First-principles data

Within r²SCAN, the (112) surface of Ti3NbGaGe7 (Imm2) is found to have a surface energy of 1.27 J/m2. Within r²SCAN, Lu2MnCo5B2 (P4/mbm) (remark: the magnetic order is undecided) is found to have a largest atomic moment of 3.55 μB, a magnetisation of 0.00 T, a size of the spin polarisation at Fermi level of 0.00 % and a lead of parallel spins over the best other order of -11 meV per magnetic atom. Within r²SCAN+rVV10, NaSbSe2 (P21/c) is found to have a static permittivity that screens a point charge of 24.9. ordered Ba0.75Sr0.25Ag2SiS4 (P-42m) was studied in r²SCAN+rVV10, where its density equals 4.62 g/cm³, its energy above competing phases equals 1 meV/atom and its cohesive energy equals 4.25 eV/atom.